Computed values

When the (100) face of SrRhGa [P4/nmm, tetragonal] (17.4 Å thick) is calculated with HSE06 (remark: doubtful: it includes the strain energy of another functional's geometry), the surface energy per unit area is 1.01 J/m2.

We ran r2SCAN on nickel on the gold site (Ni_Au) (site 1 of 3) in Sr2MgAu4Ge3 [P-4m2, tetragonal] (1/16 substitution) and found that its lattice constant a is 4.441 Å, its length of lattice vector c is 10.89 Å, its average distance from the dopant site to its 4 nearest neighbors is 2.430 Å and its relative change in volume per atom is -1.165 %.

When the (111) face of Rb2ReBr6 [Fm-3m, cubic] (12.1 Å thick) is calculated with r2SCAN (remark: not the ground state), the ionization energy is 5.87 eV.

We ran r²SCAN+SOC on VW2GeSi5 [I4mm] and found that its mean density of states in a window of roughly ±0.4 eV centred on E_F is 0.246 states/eV per atom.

We ran HSE06 on the (001) face of thallium triiodide [Pnma, orthorhombic] (4.8 Å thick) and found that its average nearest-neighbour interatomic distance is 3.024 Å, its film thickness (nucleus to nucleus) is 5.017 Å and its minimum nearest-neighbour distance is 2.816 Å.

When a neutral aluminum-on-arsenic antisite (Al_As) (site 3 of 7) in InGa3Al3As7 [R3m, rhombohedral] (relative to the pure elements, supercell of 42 atoms) is calculated with LDA (remark: doubtful: it includes the strain energy of another functional's geometry), the energy of formation is 2.48 eV.

When Cu4MnTe3Se [Cm, monoclinic] is calculated with PBEsol, the net magnetization is 0.34 μB/atom.

When CdHgS2 [Cmmm] is calculated with LDA (remark: doubtful: it includes the strain energy of another functional's geometry), the mixing energy relative to HgS and CdS in the P42/mnm structure is 5.556 meV atom⁻¹.

When the (010) face of NaBi2NbO6 [P21/c, monoclinic] (6.0 Å thick) is calculated with r²SCAN+D3(BJ)-ATM, the surface energy per unit area is 0.70 J/m2.

We ran HSE06 on the (100) face of CdSnZn2Te4 [I-4, tetragonal] (9.8 Å thick) and found that its CBM depth below vacuum is 4.18 eV.

We ran HSE06 on the (010) surface of YZrSe3 [P21/m] (3.8 Å film) and found that its CBM depth below vacuum is 3.95 eV.

We ran PBEsol on VWAl [P3m1] (remark: without LO-TO splitting) and found that its highest phonon wavenumber at q = 0 (without LO–TO splitting) is 323 cm^-1.

We ran PET-OMat-S (machine-learned potential) on Rh4PtAl5 [P4/mmm, tetragonal] and found that its G_VRH is 60.46 GPa, its E_VRH is 163.8 GPa, its c11 is 270.5 GPa, its c12 is 118.2 GPa, its c13 is 176.8 GPa and its c33 is 202.2 GPa.

We ran HSE06 on Ba4GeBr4 [P-1, triclinic] and found that its average volume per atom is 44.4 Å3/atom.

When the (110) face of LaPSe [Pnma, orthorhombic] (10.3 Å thick) is calculated with PBEsol, the surface energy per unit area is 0.79 J/m2.

When the neutral nickel vacancy (V_Ni) in TaNi2Al3 [P4/mmm, tetragonal] (relative to the pure elements, supercell of 24 atoms) is calculated with BEEF-vdW (remark: doubtful: it includes the strain energy of another functional's geometry), the energy of formation is 1.19 eV.

We ran r2SCAN on Zr2TaRh [P4/mmm, tetragonal] and found that its lattice constant a is 3.296 Å, its length of lattice vector c is 6.976 Å, its ρ is 10.22 g/cm^3, its average nearest-neighbour interatomic distance is 2.880 Å and its minimum nearest-neighbour distance is 2.848 Å.

When silicon on the bismuth site (Si_Bi) (site 2 of 3) in La2RhBi4 [P-4m2, tetragonal] (1/16 substitution) is calculated with HISS, the mean density of states in a window of roughly ±0.4 eV centred on E_F is 0.474 states/eV per atom.

We ran r2SCAN on the (11-20) surface of V4C2PS [P-6m2] (7.6 Å film) and found that its mean density of states in a window of roughly ±0.2 eV centred on E_F is 0.718 states/eV per atom.

When CoIrGeSi3 [Cm, monoclinic] is calculated with r2SCAN, the average volume per atom is 14.4 Å3/atom.

We ran r²SCAN+D3(BJ)-ATM on the (010) surface of Ba4SiCl4 [C2/m] (9.3 Å film) and found that its surface energy per unit area is 0.48 J/m2.

When Y3Si [Pnma, orthorhombic] is calculated with r²SCAN+SOC (remark: doubtful: it includes the strain energy of another functional's geometry), the ΔH_f is -0.49 eV/atom.

We ran SevenNet-l3i5 (machine-learned potential) on Zr2TiPd3GeSi2 [Imm2, orthorhombic] and found that its bulk modulus B_0 is 134 GPa.

When neutral carbon at an interstitial site (C_i) in Nb3Ru5Co2Ag2 [Pm, monoclinic] (24 atoms per supercell) is calculated with PBEsol, the mean density of states in a window of roughly ±0.4 eV centred on E_F is 0.744 states/eV per atom, the total magnetization of the cell is 0.000 Bohr magnetons and the maximum site-projected spin moment is 0.000 Bohr magnetons.